DFT results

[LDA] wurtzite-structure GaN with 16.7% of its cation sites occupied by Lu, (0001) film at -2% biaxial strain, one quasi-random Ga40Lu8N48 cell (remark: the same calculation in r2SCAN+rVV10 missed its lab check): ε∞ (E ⊥ c) = 5.90, electronic contribution-only relative permittivity ε∞,33, 3 ∥ c = 6.15
[HSE06] w-Al₀.₆₇Sc₀.₃₃N with 12.5% Hf and 4.17% compensating vacancies on the cation sublattice, stress-free, one quasi-random Al24Sc16Hf6N48 cell (remark: the same calculation in r2SCAN+rVV10 missed its lab check): ε∞ (E ⊥ c) = 5.05, electronic contribution-only relative permittivity ε∞,33, 3 ∥ c = 5.38
[LDA] wurtzite-structure AlN with 8.33% of its cation sites occupied by Lu, (0001) film at +1% biaxial strain, one quasi-random Al44Lu4N48 cell (remark: the same calculation in r2SCAN+rVV10 missed its lab check): ε∞ (E ⊥ c) = 4.73, electronic contribution-only relative permittivity ε∞,33, 3 ∥ c = 4.94
[LDA] wurtzite-structure GaN with 33.3% of its cation sites occupied by Gd, (0001) film at +3% biaxial strain, one quasi-random Ga32Gd16N48 cell (remark: the same calculation in r2SCAN+rVV10 missed its lab check): ε∞ (E ⊥ c) = 6.91, electronic contribution-only relative permittivity ε∞,33, 3 ∥ c = 6.88
[r2SCAN] wurtzite-structure AlN with 33.3% of its cation sites occupied by Lu, (0001) film at +1% biaxial strain, one quasi-random Al32Lu16N48 cell (remark: the same calculation in r2SCAN+rVV10 missed its lab check): ε∞ (E ⊥ c) = 5.00, electronic contribution-only relative permittivity ε∞,33, 3 ∥ c = 5.18
[r2SCAN] wurtzite Zn0.67Mg0.33O with Se on 2.08% of the anion sites, stress-free, one quasi-random Zn32Mg16O47Se cell (remark: the same calculation in r2SCAN+rVV10 missed its lab check): ε∞ (E ⊥ c) = 3.72, electronic contribution-only relative permittivity ε∞,33, 3 ∥ c = 3.79
[r2SCAN] wurtzite Zn0.67Mg0.33O with Na on 4.17% of the cation sites and compensating vacancies on 2.08% of the O sites, stress-free, one quasi-random Zn30Mg16Na2O47 cell (remark: the same calculation in r2SCAN+rVV10 missed its lab check): ε∞ (E ⊥ c) = 3.57, electronic contribution-only relative permittivity ε∞,33, 3 ∥ c = 3.65
[r2SCAN+rVV10] wurtzite AlN co-doped with Mg (8.33% of cation sites) and Si (8.33% of cation sites), (0001) film at -1% biaxial strain, one quasi-random Al40Mg4Si4N48 cell (remark: this method missed its lab check): ε∞ (E ⊥ c) = 4.19, electronic contribution-only relative permittivity ε∞,33, 3 ∥ c = 4.41
[LDA] wurtzite AlN with In on 12.5% of the cation sites and La on 12.5% of the cation sites, stress-free, one quasi-random Al36In6La6N48 cell (remark: the same calculation in r2SCAN+rVV10 missed its lab check): ε∞ (E ⊥ c) = 5.64, electronic contribution-only relative permittivity ε∞,33, 3 ∥ c = 5.81
[r2SCAN] wurtzite Al0.75Sc0.25N with La on 8.33% of the cation sites, (0001) film at -2% biaxial strain, one quasi-random Al32Sc12La4N48 cell (remark: the same calculation in r2SCAN+rVV10 missed its lab check): ε∞ (E ⊥ c) = 5.25, electronic contribution-only relative permittivity ε∞,33, 3 ∥ c = 5.39
[r2SCAN+rVV10] wurtzite AlN co-doped with In (4.17% of cation sites) and Y (4.17% of cation sites), stress-free, one quasi-random Al44In2Y2N48 cell (remark: this method missed its lab check): ε∞ (E ⊥ c) = 4.43, electronic contribution-only relative permittivity ε∞,33, 3 ∥ c = 4.60
[PBEsol] wurtzite-structure GaN with 8.33% of its cation sites occupied by Fe, stress-free, one quasi-random Ga44Fe4N48 cell (remark: the same calculation in r2SCAN+rVV10 missed its lab check; the gap is narrow, which makes responses unsure): ε∞ (E ⊥ c) = 6.44, electronic contribution-only relative permittivity ε∞,33, 3 ∥ c = 6.66